First-principles data

crystal, system, theory, remark, result
bare GaN(10-10) surface, "surface Ga atom (bonded to 4 N, and to Mo of the adsorbate; 1.2 Å below the adsorbate-free surface's top heavy atom) beside the adsorbed product of the step MoO2Cl2 → MoO2Cl* + Cl*, coverage 1.01 per nm²", r2SCAN+rVV10, the product may have lower forms, smallest bonded Ga–N distance 1.84 Å; longest Ga-N bond distance 2.02 Å; r(Ga_surf–Mo_ads) 2.62 Å
bare TiN(100) surface, "reaction RuO4 → RuO3* + O* at a full inhibitor layer of butanal (bound by butanal → C4H7O* + ½ H2; 5.6 per nm²), 1.78 nm² cell", optB88-vdW//r2SCAN+rVV10, "not checked against measurements; other bonds change too; the inhibitors move aside, over an unknown barrier", energy change of reaction from isolated reactants to adsorbed products -6.43 eV